| Crystal | System | Method | Remark | Result |
|---|---|---|---|---|
| freestanding (-111)-oriented monoclinic ZrO2 (P21/c) thin film with a thickness of 6 cation layers | bare, doped with 1 Si for Zr per 44 Å² cell, dopants in the second cation layer | one-shot HSE06 on r²SCAN+rVV10 orbitals and geometries | not checked against measurements | Si solution energy E_sol (α-cristobalite as source, monoclinic ZrO2 as by-product) 2.096 eV per Si |
| free-standing Hf0.5Zr0.5O2 slab (parent phase: tetragonal P42/nmc, orientation: (101), cation layers: 6) | indexed on a 3.6 × 3.6 × 5.2 Å cell, Hf and Zr in alternate planes, bare, doped with 1 Si for Hf per 45 Å² cell, dopants in the middle layers | PBEsol on r²SCAN+rVV10 geometries | not checked against measurements | Si solution energy E_sol (α-cristobalite as source, monoclinic HfO2 as by-product) 0.674 eV per Si; vacuum-level step change abs(ΔE_vac(doped) − ΔE_vac(undoped)) 0.07 eV |
| free-standing HfO2 slab (parent phase: tetragonal P42/nmc, orientation: (101), cation layers: 6) | indexed on a 3.6 × 3.6 × 5.2 Å cell, 1×2 cell, bare, doped with 1 Si for Hf per 89 Å² cell, dopants in the middle layers | LDA on r²SCAN+rVV10 geometries | not checked against measurements | Si solution energy E_sol (α-cristobalite as source, monoclinic HfO2 as by-product) 0.848 eV per Si; vacuum-level step change abs(ΔE_vac(doped) − ΔE_vac(undoped)) 0.00 eV |